Computed values

Al3Ga2InN6 (No. 156); r²SCAN; formation energy: -0.98 eV/atom
Pt3Se4Te2 (No. 156), at a pressure of 1 GPa; rVV10; density of states within about 0.2 eV of the Fermi level: 0.349 states/eV per atom
K3HCl2 (No. 164), -1.5% strain applied along the [11-20] axis; r²SCAN; lowest optical phonon at the zone centre (negative if imaginary): 67.90 cm⁻¹; mean electronic relative permittivity: 2.347; long-wavelength refractive index (mean over directions): 1.532
CsBeAs (P-6m2); r²SCAN+rVV10 (remark: doubtful); hole mass (harmonic mean over directions): 0.375 m_e
YLuVAsO8 (I-4m2); DD-RSH-CAM; computed smallest direct gap: 6.917 eV
Zn3Cd2S5 (No. 44); PBEsol; volume: 21.2 Å³/atom
TiAg2BaF8 (No. 10); r²SCAN; lowest optical phonon at the zone centre (negative if imaginary): 42.18 cm⁻¹; mean electronic relative permittivity: 2.753; long-wavelength refractive index (mean over directions): 1.659
CaLi2Se2 (No. 164); r²SCAN+rVV10; volume: 21.0 Å³/atom
CuAgPt (No. 107), cell parameters taken from AuAgCu; r²SCAN; resistivity from phonons at 300 K (in the basal plane): 4.115 μΩ cm; resistivity from phonons at 300 K (along c): 5.482 μΩ cm; electron-phonon coupling constant λ: 0.193; electrons' mean free path at 300 K: 22.66 nm
PbSnIn7 (No. 149); PBEsol+SOC (remark: doubtful: it includes the strain energy of another functional's geometry); energy of mixing from In7Sn2 and In7Pb2 in the P-31m structure: 1.849 meV/atom
HfVGa (Imma); r²SCAN; lattice constant a: 5.005 Å; lattice constant b: 5.264 Å; lattice constant c: 7.470 Å; density: 10.10 g/cm³; mean distance to the nearest neighbour: 2.687 Å
NbTi3 (No. 63); r²SCAN; density: 5.639 g/cm³; mean distance to the nearest neighbour: 2.785 Å; lattice constant a: 7.286 Å; lattice constant b: 8.604 Å; lattice constant c: 4.443 Å; mean distance from the Ti site to its 8 nearest neighbours: 2.864 Å